## W3MoO12 in Pmm2, V substituting for W (site 2 of 2), 1 in 6
PET-OMAD-S (machine-learned potential) results
substitution energy: 1.38 eV

## Ti3C2Si in P63/mmc, tin dopant on a silicon site, on 1 of 8 sublattice sites
HSE06 results
remark: doubtful: it includes the strain energy of another functional's geometry
substitution energy: 0.56 eV

## In7P2As4Sb in Cm, silicon dopant on an indium site (site 7 of 7), on 1 of 21 sublattice sites
r2SCAN+SOC results
remark: doubtful: it includes the strain energy of another functional's geometry
substitution energy: 1.49 eV

## Rh3NiZn4 in P4/mmm, gold dopant on a nickel site, on 1 of 4 sublattice sites
TM results
remark: doubtful: it includes the strain energy of another functional's geometry
substitution energy: 0.07 eV

## Hf2MnCo3 in P63/mmc, zirconium dopant on a hafnium site, on 1 of 12 sublattice sites
MACE-MPA-0 (machine-learned potential) results
remark: not the ground state
substitution energy: 0.22 eV

## InGa3PAs3 in P3m1, sulfur dopant on a phosphorus site, on 1 of 4 sublattice sites
HSE06 results
substitution energy: 0.51 eV

## stannite copper cadmium tin sulphide in I-42m, tellurium dopant on a copper site, on 1 of 8 sublattice sites
HSE06 results
remark: doubtful: it includes the strain energy of another functional's geometry
substitution energy: 3.09 eV

## ZrTi2N4 in Cmcm, antimony dopant on a titanium site, on 1 of 12 sublattice sites
r2SCAN results
substitution energy: 5.38 eV

## lead diselenide (PbSe2) in I4/mcm, lutetium dopant on a lead site, on 1 of 8 sublattice sites
LDA results
remark: doubtful
substitution energy: -2.91 eV

## Pt9CuSn2 in P4/mmm, zinc dopant on a platinum site (site 4 of 4), on 1 of 18 sublattice sites
PET-OMat-S (machine-learned potential) results
substitution energy: -0.82 eV

## Li2TiTeO6 in R3, zirconium dopant on a titanium site, on 1 of 4 sublattice sites
HSE06 results
remark: doubtful: it includes the strain energy of another functional's geometry
substitution energy: -0.93 eV

## rock-salt scandium(III) nitride, molybdenum dopant on a scandium site, on 1 of 16 sublattice sites
r2SCAN results
substitution energy: 3.56 eV

## Y2AuZn7 in C222, aluminum dopant on a zinc site (site 2 of 5), on 1 of 21 sublattice sites
r2SCAN+rVV10 results
substitution energy: -0.29 eV

## ilmenite cadmium metastannate, beryllium dopant on a tin site, on 1 of 8 sublattice sites
MACE-MPA-0 (machine-learned potential) results
substitution energy: 2.17 eV

## Ca3Cu2Zn2P4 in P-3m1, antimony dopant on a phosphorus site (3-fold site), on 1 of 12 sublattice sites
r2SCAN+D3(BJ)-ATM results
substitution energy: 1.08 eV

## AgNCO in P21/m, B substituting for N, 1 in 12
rVV10 results
substitution energy: 2.27 eV

## chalcopyrite cadmium germanium diarsenide, gold dopant on a germanium site, on 1 of 8 sublattice sites
PBEsol results
substitution energy: 1.39 eV

## HfZr3TiN5 in I4mm, fluorine dopant on a nitrogen site (next to 4 Hf and 2 Zr), on 1 of 25 sublattice sites
r2SCAN results
substitution energy: 0.87 eV

## Fe4Co2SnSi in P-4m2, copper dopant on an iron site (13-fold site), on 1 of 16 sublattice sites
MACE-MPA-0 (machine-learned potential) results
substitution energy: 0.34 eV

## Sc3AgIn2 in P-3m1, cadmium dopant on a silver site, on 1 of 6 sublattice sites
PET-OMAD-S (machine-learned potential) results
substitution energy: -0.13 eV

## ZrCo2BSi in I4mm, carbon dopant on a boron site, on 1 of 5 sublattice sites
HSE06 results
substitution energy: 1.51 eV

## CsCaHF2 in P4/mmm, Rb substituting for Cs, 1 in 8
r2SCAN results
substitution energy: 0.09 eV

## Ta3Sn in Pm-3n, yttrium dopant on a tantalum site, on 1 of 24 sublattice sites
MS-PBEl results
remark: doubtful: it includes the strain energy of another functional's geometry
substitution energy: 1.18 eV

## W3Mo2S7Se3 in Cm, phosphorus dopant on a sulfur site (site 5 of 7), on 1 of 14 sublattice sites
rVV10 results
substitution energy: 1.72 eV